Computed values

Compound  Space group  System  Functional  Remark  Result
bare amorphous Al2O3 substrate  -  C atom (bonded to H and 2 C; C-C 1.38 to 1.39 Å; one of 2 alike) of intact adsorbed pyridine, coverage 0.90 per nm²  r2SCAN on r2SCAN+rVV10 geometries  one small patch, and a learned potential made the glass; a bond of the surface opens; less sure, as electrons probably drifted into a level that the hole pulls down  Bader charge of C with the core hole (hole charge included) -1.23 e; core-hole-induced increase in the adsorbate's Bader electron count (overestimates CT) 0.10
GeH(OH)2-GeH3 germanium cluster model with its Ge-Ge bond oxidized by H2O2 and F⁻ in aqueous solution  -  3 further explicit waters, etchant at 1 mol/L, its parts already together, multistep oxidation  ωB97M-V/SMD//B3LYP-D4  this method missed its lab check  Eel(reactant complex) − Eel(separated reactants) -48.0 kJ/mol; TS1 electronic energy relative to infinitely separated reactants (Ge-O bond forming, 2 H transfers) 14.3 kJ/mol; electronic energy of the adduct intermediate relative to the separated reactants 5.4 kJ/mol; Eel(TS2) − Eel(separated reactants) for Ge-O bond formation, Ge-Ge and O-O bond cleavage and H transfer 75.9 kJ/mol; E_elec(PC) rel. to isolated reactants -429.1 kJ/mol
amorphous ternary oxide containing indium and gallium in a mole ratio of 1 to 1  -  O atom (bonded to 3 In; to 3 In and 1 Ga without the defect; 3.65 Å from the defect) at an O vacancy holding one H (charge -1; as H on metal; the missing O was bonded to 3 In and 1 Ga; nearest metals Ga at 1.7 Å, In at 2.0 Å, In at 2.4 Å, In at 2.7 Å and In at 2.9 Å)  HSE06 on r2SCAN geometries  such values missed their lab check; a learned potential made the glass; the structure isn't a minimum in HSE06; it may ionize in a larger cell; metals trap two of the electrons, and in HSE06 such forms are almost never as stable as charge +1  C_Q(¹⁷O) 3.23 MHz
a-In–Ga–Zn–O with cation ratio In:Ga:Zn = 1:4:1  -  O atom (bonded to 1 In, 2 Ga and 1 Zn; 3.91 Å from the defect) at an O vacancy holding two H (charge 0; as two H on metals; the missing O was bonded to 1 In, 1 Ga and 1 Zn; nearest metals Ga at 1.7 Å, Zn at 2.1 Å, In at 2.3 Å, Ga at 3.3 Å and Ga at 3.7 Å)  r2SCAN  such values missed their lab check; a learned potential made the glass  C_Q(¹⁷O) 3.90 MHz; EFG asymmetry parameter η 0.85
short-circuited Pt(111)/HfO2(001)/Pt(111) capacitor with a polar Pca2_1 film  -  8 cation planes thick, fcc Pt strained to fit the film, abrupt single-domain model, polarization counted from cubic fluorite  LDA on r2SCAN+rVV10 geometries  the same calculation in HSE06 missed its lab check; the electrode is strained by up to 6.2%; an electrode reconstructed  depth of the valence-band maximum below the electrode Fermi level (P toward the interface) 1.25 eV
rhombohedral Sb2Te3  -  Li(Sb)  r2SCAN+rVV10 with HSE06 band edges + a hydrogenic model with r2SCAN's band mass  an unsure finite-size correction; spin-orbit coupling matters here, and is left out; this method missed its lab check  charge-state transition level (0/1-) referenced to the VBM 0.00 eV; charge-state transition level (0/1-) under the CBM 0.43 eV; charge-state transition level (1-/2-) referenced to the VBM 0.00 eV; charge-state transition level (1-/2-) under the CBM 0.43 eV
a-SiOC with 9% C and no H, with a single Y interstitial  -  charge +3, mean over cells' lowest sites  r2SCAN  this method missed its lab check; the glass is a bond-switching model  first-neighbour distance of the Y atom 2.19 Å
the product complex of the gas-phase ligand exchange Ta(CH3)3I2 + Al(CH3)3 → Ta(CH3)4I + Al(CH3)2I  -  singlet  ωB97X-D3(BJ)  -  relative entropy at 298 K and 1 bar (vs. separated reactants) -198.1 J/(mol K); bond length d_I–Al of the additional bond between the two reacting species 2.62 Å; Mayer bond order of the additional I–Al bond between the two reactants 0.64; sum of Hirshfeld atomic charges Σq over the fragment from reactant 1 0.15 e
zircon-type HfSiO4  -  Cu(Hf)  HSE06  -  distance between Cu and its nearest neighbor O in the -3 charge state 2.18 Å; Cu displacement from the ideal lattice site, charge state -3 0.01 Å
cubic Y2O3  Ia-3, cubic  Au(i) diffusion, path: the lowest for long-range travel, charge -1  HSE06  not checked against measurements  E_mig 1.65 eV
clean Cu(100)  -  S atom (bonded to 2 H, and to Cu of the surface) of intact adsorbed H2S, coverage 0.99 per nm²  r2SCAN ΔSCF on r2SCAN+rVV10 geometries  not checked against measurements  XPS chemical shift of S 2p3/2 vs. S bonded to 2 H in H2S(g) (adsorbate-free surface work function added) -1.46 eV; initial-state S 2p3/2 binding energy shift (vs. S bound to 2 H in gaseous H2S, work function of the adsorbate-free surface added) 1.88 eV; final-state (FS) term of the S 2p3/2 CLS (ref. S bound to 2 H in H2S gas, adsorbate-free surface WF added) -3.34 eV
gaseous Sn(SiH3)2  -  name: bis(silyl)tin  binary-encounter-Bethe (BEB) theory on G0W0 levels//ωB97X-D3(BJ)  this method missed its lab check  peak value of the total electron ionisation cross-section Q_ion 15.1 Å²
HfB2  P6/mmm  dissolved Ir, rich limits set by the pure elements or spontaneous vacancies, ignoring other compounds  r2SCAN  not checked against measurements; may not be converged with the cell's size; this route is in doubt  equilibrium interstitial diffusion activation energy Q in the Hf-rich limit, measured from its lowest-energy site 9.49 eV; equilibrium interstitial diffusion activation energy Q in the B-rich limit, measured from its lowest-energy site 10.24 eV
clean Rh(111)  -  band of the symmetric N-C stretch of CH3 bonded to N (one mode per cell) at the reacting site after the step SiMe3(NMe2) → SiMe3* + NMe2*, 1.0 nm² cell  r2SCAN+rVV10  such values missed their lab check in r2SCAN+rVV10; the product may have lower forms  ν̃_harm 918 cm-1; harmonic frequency ω of the deuterated analog (D for H) 801 cm-1
beta-SiC  -  nearest-neighbor V(Si)–P(Si) pair, 3C polytype, charge 0, spin 3/2, about Cs symmetry, nucleus: Si with 4 C at 1.84 to 1.90 Å, 3.72 Å from the atom with the most spin, mean of 2 alike  PBEsol on HSE06 geometries  -  integrated spin magnetization in the atom's Voronoi volume 0.013 electrons
OH-terminated α-cristobalite SiO2(101) with 4.9 single Si-OH groups per nm²  -  band of the O-H stretch of weakly hydrogen-bonded OH bonded to Si (the higher in wavenumber of 2 such; 2 modes per cell) at the reacting site before the step O-H* + HfCp(NMe2)3 → O-Hf(NMe2)3* + CpH, 1.6 nm² cell  r2SCAN+rVV10  not checked against measurements  absolute IR intensity A per cell (E-field perpendicular to the surface) 8.9 km/mol
the gas-phase silylation Ta(CH3)3Cl2 + Si2H6 → Ta(SiH3)(CH3)2Cl2 + SiH3CH3  -  -  ωB97X-D3(BJ)  -  length of the newly formed Ta–Si bond in the first product 2.62 Å; Mayer bond order of the new Ta-Si bond in the first product 1.01; q_Hirshfeld(Ta) in product 1 0.57 e; interatomic distance R(Si-C) of the newly created bond in the second product 1.87 Å; Mayer bond order of the new Si-C bond in the second product 1.10; Hirshfeld (stockholder) charge on the second product's Si atom 0.31 e
Au  Fm-3m, cubic  one carbon atom captured by a single vacancy, C next to 5 Au, including the vacancy's formation, C taken from diamond  r2SCAN+rVV10 on rescaled r2SCAN geometries  not checked against measurements  energy of solution ΔE_sol (ZPE not included) 4.72 eV
gas-phase dissociation MoOCl(OiPr) → MoOCl + OiPr  -  -  CCSD(T)//ωB97X-D3(BJ)  not checked against measurements; some of this molecule's thresholds have a large triples correction  bond cleavage energy at 0 K 4.29 eV
bare Ir(111)  -  C atom (in C2H5Ga; bonded to 3 H and C) of reacted GaEt3 (split into C2H5Ga (on Ir) and 2 × C2H5 (on Ir)), coverage 0.98 per nm²  r2SCAN ΔSCF on r2SCAN+rVV10 geometries  not checked against measurements; other products may be lower; a charge-transfer final state, so the main line may lie higher  C 1s core-level shift vs. C bonded to 3 H and C in gaseous TEGa (adsorbate-free surface work function added) -0.30 eV; final-state (screening) part of the C 1s shift (relative to C bonded to 3 H and C in gaseous GaEt3, after adding the adsorbate-free surface's work function) -1.66 eV
surface reaction SiH3Cl* → SiH3* + Cl* over PtSi(011), Si-terminated, axes b < a < c, with a preadsorbed Si density of 15.8 per nm²  -  1.58 nm² cell  RPBE//rev-vdW-DF2  the surface itself rearranges; the layer rearranges into a lower form than its reference; the search may have missed a lower arrangement of the layer  transition-state energy relative to the separately adsorbed products 1.70 eV
Ga2O3 (amorphous)  -  O atom (bonded to 3 Ga at 1.86 to 1.88 Å), defect-free, quenched sample 6  r2SCAN with semicore states  such values missed their lab check; a learned potential made the glass  C_Q(¹⁷O) 6.79 MHz
reaction MoH2Cp2* → MoH2(cyclo[CCHCHCHCH])(Cp)* + H* on Si-terminated tetragonal MoSi2(112) precovered with 3.0 (Cp) per nm²  -  1.65 nm² cell  r2SCAN+rVV10//rev-vdW-DF2  the same calculation in rev-vdW-DF2 missed its lab check on clean surfaces' barriers; the search may have missed a lower arrangement of the layer  activation barrier relative to the adsorbed reactant 1.24 eV; transition-state energy referenced to the vapour-phase reactant 0.16 eV
amorphous In-Ga-Zn oxide (In:Ga:Zn = 2:3:1)  -  12 Zn atoms, defect-free, quenched sample 6  LAK on r2SCAN geometries  such values missed their lab check; a learned potential made the glass  site-averaged absolute value of C_Q for ⁶⁷Zn (all Zn sites) 23.7 MHz; magnitude of the ⁶⁷Zn quadrupole coupling constant C_Q averaged over the 9 atoms with 4 O nearest neighbors 21.7 MHz
Si2H6 adsorbed on CH3-terminated Si(111), with one CH3 on each top Si atom  -  coverage 0.87 per nm², intact  HSE06-D3//r2SCAN+rVV10  not checked against measurements  E_ads (negative for stable adsorption) -0.29 eV
the first intermediate in the aqueous cleavage of the Si-O bond of SiF2-O in the ring SiF2O(SiH2O)3 (a cluster model of SiO2) by H3PO4  -  3 further explicit waters, etchant at 1 mol/L, associative path; at this point: adduct  B3LYP-D4/C-PCM  -  silicon–oxygen separation along the bond to the leaving group 1.640 Å
cubic In2O3  -  Br(O), charge +2, spin 1/2, about C1 symmetry, nucleus: In with 5 O at 2.06 to 2.22 Å and 1 Br at 2.97 Å, 5.12 Å from the atom with the most spin  DD-PBE0 on HSE06 geometries  the isotropic part lacks core polarization  ¹¹⁵In isotropic hyperfine constant -45.7 MHz; axial hyperfine parameter b for indium-115 (with A∥ = a + 2b) 2.25 MHz
SiF3-NHSiF3 + H2O reaction in aqueous solution (Si–N cleavage, silicon nitride cluster model)  -  3 further explicit waters, in pure water, associative path  ωB97M-V/C-PCM//B3LYP-D4  this method missed its lab check; the change with temperature is unreliable; ωB97M-V's Si-N barriers are far below those from measured etch rates  log10 of the Eyring rate constant per bond (s⁻¹) in pure water at 80 °C 7.8; log10 of the Eyring rate constant per bond (s⁻¹) in pure water at 160 °C 7.1
Al(CH3)* + H* → CH4* + Al* on NiAl(100) (Al termination)  -  -  rev-vdW-DF2  this method puts whole depositions too far uphill  reaction energy with each species adsorbed separately 0.44 eV
bare β-Mo2N(001)  -  recoil ejection of N from the surface, kick along the outward normal to the N atom, which has 5 N-Mo bonds to the surface and is outermost, 1.44 nm² cell at 0 K  r2SCAN  -  mean d_N-Mo to the surface prior to the kick 2.17 Å; atoms-in-molecules (AIM) charge on the kicked N before the impulse -1.36 e; average QTAIM charge of the Mo atoms directly bonded to it before the impulse 0.69 e
a-In–Ga–Zn–O with cation ratio In:Ga:Zn = 2:1:1  -  O atom (bonded to 1 Ga and 2 Zn; 3.71 Å from the defect) at an O vacancy (charge +2; the missing O was bonded to 3 In and 1 Ga; nearest metals In at 2.2 Å, In at 2.3 Å, Ga at 2.4 Å, In at 2.5 Å and In at 3.3 Å)  LAK on r2SCAN geometries  such values missed their lab check; a learned potential made the glass  C_Q(¹⁷O) 5.17 MHz
hydrogen diffusion along the (20-21)[1-210] symmetric tilt grain boundary in hexagonal close-packed ruthenium  -  -  RPBE  the same calculation in r2SCAN missed its lab check  sum of migration energy along [1-210] and any defect formation energy 0.08 eV; sum of migration energy along [10-1-4] and any defect formation energy 0.81 eV; activation energy in the easiest direction minus the bulk value -0.41 eV; Ea,gb(min) − Ea,bulk + ΔE_seg -0.64 eV